Computed values

- baddeleyite-type HfO2, Y-Y pair (Y_Hf–Y_Hf), charge -1, spin 1/2, about C1 symmetry, nucleus: O with 2 Hf at 1.99 to 2.12 Å and 1 Y at 2.17 Å, 2.9 Å from the atom with the most spin: r2SCAN on HSE06 geometries (remark: a lower, rearranged state exists; in a test radical the isotropic part was over 25% off the all-electron value) ¹⁷O Fermi contact term -8.59 MHz, anisotropic part b of the ¹⁷O hyperfine interaction (A∥ = a_iso + 2b) -7.18 MHz